DFT results

β-Ga2O3 (C2/m), gallium monovacancy paired with nitrogen at the oxygen position, charge -1, spin 1/2, on the Ga site with 4 O at a mean 1.84 Å and the O site with 3 Ga at a mean 1.87 Å, about C1 symmetry, nucleus: Ga with 3 O at 1.83 to 1.88 Å and 1 N at 1.93 Å, 1.93 Å from the atom with the most spin
functional: PBEsol on HSE06 geometries
remark: this charge is never the stable one; the isotropic part lacks core polarization
isotropic hf interaction constant a of ⁶⁹Ga: -92.3 MHz
Ga-69 dipolar hyperfine constant A_dip (A∥ = A_iso + 2A_dip): 6.24 MHz

YReB4 (Pbam), r2SCAN structure, axes c < a < b
functional: r2SCAN + Boltzmann transport with a constant mean free path
remark: this method missed its lab check; the mean Hall coefficient's sign depends on the scattering that is assumed; the bands' parts of the mean Hall coefficient nearly cancel, so unequal scattering could change even its sign
normal Hall coefficient at 295 K (low field along a, negative for n-type conduction): -0.091 ×10⁻¹⁰ m³/C
initial slope dρ_H/dB of the ordinary Hall resistivity for B ∥ b at 295 K (negative if electron-like): -2.57 ×10⁻¹⁰ m³/C
low-field ordinary Hall coeff. (295 K, B ∥ c, n-type negative): -3.54 ×10⁻¹⁰ m³/C
ordinary Hall effect (OHE) coefficient averaged over orientations at 295 K (weak field, negative for electrons): -2.07 ×10⁻¹⁰ m³/C